Calculated properties

crystal	case	functional	remark	result
Si28B6P4O75 model of BPSG with three B and two P for every 14 Si	reaction Si-O + H2 → Si-H + H-O of one molecule with one Si-O bond, minimum encountered when sampling such bonds	r²SCAN+rVV10	barely checked against measurements; the glass is a bond-switching model; probably about 0.2 eV too low, to judge by coupled cluster on molecules; a higher saddle may lie on the way	saddle-point energy (isolated molecule + pristine glass taken as zero) 1.64 eV
Rh adatom on a free-standing 1H-MoTe2 monolayer with a V_Te2 column vacancy (top and bottom Te of the same column missing)	at its most stable site	r²SCAN+rVV10	-	out-of-plane distance from the centre plane of the sheet 0.44 Å; Rh Bader charge -0.60 e; Hirshfeld spin moment of Rh 0.22 μ_B; total spin moment M_tot 1 μ_B; shortest Rh-Mo distance 2.38 Å